First-principles data

Calculations on rhombohedral lanthanum iridium oxide (La7IrO12) (space group R-3) with the study of doping limits (r2SCAN, against HSE06's band edges) yield a p-type pinning level E_pin − E_VBM of 0.05 eV and an n-type Fermi-level limit below EC of 2.62 eV.
With the study of doping limits (r2SCAN, against HSE06's band edges), we obtain for tetragonal ThZnAsN (space group P4/nmm) a p-type pinning level E_pin − E_VBM of -0.14 eV and an n-type Fermi-level limit below EC of 0.24 eV.